DFT results

- BiSeI (P21/m, No. 11): r2SCAN+D3(BJ) mh* (harmonic average over directions) 2.650 mₑ
- MgHCl (P63/mmc, No. 194): LDA mh* (harmonic average over directions) 0.747 mₑ
- In5GaP3Sb3 (P3m1, No. 156): SCAN (remark: doubtful: it includes the strain energy of another functional's geometry) E_form -0.2 eV/atom
- MgZr2Mo (P4/mmm, No. 123): PBEsol+DMFT largest long-lived d-shell local moment in the paramagnetic state 0.115 μ_B, max. instantaneous d moment 1.723 μ_B, ratio of the quasiparticle effective mass to the band mass 1.040
- CuGaSi2O6 (R3, No. 146), at 5 GPa: GLLB-SC electron effective mass 0.40 mₑ
- Ca2SnO4 (Pbam, No. 55), (001) in-plane biaxial strain of +1.5%: HSE06 maximum first-shell Ca–neighbour separation r_max 2.833 angstrom, relative change in the (001) interplanar spacing -0.767 %
- CuAsSe4 (C2/m, No. 12): PBEsol lattice parameter a 11.53 angstrom, lattice constant b 3.752 angstrom, c 6.435 angstrom, density 6.517 g/cm^3, nearest-neighbor distance averaged over all atoms 2.527 angstrom, β (conventional cell) 123.7 degrees
- MgCdH4F8 (F222): HSE06 calculated minimum direct energy gap 7.858 eV, mh* (harmonic average over directions) 1.883 mₑ
- ZrRu7 (Fm-3m, No. 225): OFR2 cell volume per atom 14 Å³ per atom
- C6H3Cl3 (C2/c), -0.8% biaxial strain in the (001) plane: r2SCAN+D3(BJ) mh* (harmonic average over directions) 1.876 mₑ, E_strain 0.184 meV atom⁻¹, average in-plane stress (σxx + σyy)/2 (tensile > 0) -0.195 GPa
- FeCo3Pt (P21/m, No. 11): PET-OMat-S (machine-learned potential) E_form 0.0 eV/atom
- MgAg2ZrSe4 (I-4, No. 82): HSE06 electron effective mass 0.78 mₑ
- Ca3CuN2O (P4/mmm, No. 123): HSE12s (remark: without LO-TO splitting) ω_max(Γ) 684 cm^-1
- Mn2C (P63/mmc, No. 194): optB88-vdW E_form -0.1 eV/atom
- Sr2PtCoSi2 (P-4m2, No. 115), (001) in-plane biaxial strain of -0.8%: MACE-MPA-0 (machine-learned potential) (remark: doubtful: it relaxed to a cell whose proportions differ from the given one's by over 8%) E_strain 0.620 meV atom⁻¹, average in-plane stress (σxx + σyy)/2 (tensile > 0) -0.522 GPa
- C10H12N2O8S2 (P-1, No. 2): LDA calculated minimum direct energy gap 3.322 eV
- Ti2CoMg (F-43m, No. 216), fixed Mn2CoMg cell: WC magnetic moment 0.3 Bohr magnetons per atom
- Li2HgSiSTe3 (Cm, No. 8): PBEsol density 5.054 g/cm^3, nearest-neighbor distance averaged over all atoms 2.421 angstrom, lattice parameter a 8.375 angstrom, lattice constant b 8.608 angstrom, c 7.221 angstrom, β (conventional cell) 123.9 degrees
- RbLiPtF6 (P-31c, No. 163): PET-MAD-S 1.6 (machine-learned potential) bulk modulus 29 GPa
- Al2BiSbO8 (Immm, No. 71): MACE-MPA-0 (machine-learned potential) polycrystalline shear modulus in the Voigt-Reuss-Hill approximation 102.5 GPa, VRH-averaged elastic modulus E 260.9 GPa, νH 0.272, polycrystalline longitudinal elastic wave velocity vl 7.174 km s⁻¹, polycrystalline transverse sound velocity 4.013 km s⁻¹, Debye temperature (elastic) 595.4 K
- In5AlP6 (Pm, No. 6), (010) in-plane biaxial strain of +2.25%: GLLB-SC mh* (harmonic average over directions) 0.212 mₑ
- Fe3Co4 (R3, No. 146): r2SCAN E_form 0.0 eV/atom
- W2CoAl3 (R-3m, No. 166): WC electronic DOS in a window of about ±0.2 eV centered on the Fermi energy 0.307 states/eV per atom
- Cd9Li (Pmmm, No. 47): HISS electronic DOS in a window of about ±0.2 eV centered on the Fermi energy 0.280 states/eV per atom
- V6GaFe (Pm-3, No. 200): r2SCAN cell volume per atom 13 Å³ per atom
- Sn2SeTe, 2D sheet: HSE12s calculated energy gap 1.2 eV
- Ga4P2AsSb (P3m1): PBEsol E_form -0.2 eV/atom
- La2CoNiCu2Si4 (P4mm, No. 99), (110) in-plane biaxial strain of -1.5%: PBEsol (remark: doubtful) electronic DOS in a window of about ±0.2 eV centered on the Fermi energy 0.539 states/eV per atom
- CH7F5N6O2S (P-1): rVV10 lowest zone-center optical phonon frequency (negative if imaginary) 42.44 cm^-1
- dehydroxylated pyrophyllite (Al2Si4O11): rev-vdW-DF2 mh* (harmonic average over directions) 4.040 mₑ
- InSeBr (P21/m, No. 11): vdW-DF3-opt1 calculated energy gap 1.0 eV
- C4Cl6 (C2/m): PET-MAD-S 1.6+D3(BJ) (machine-learned potential) cell volume per atom 25 Å³ per atom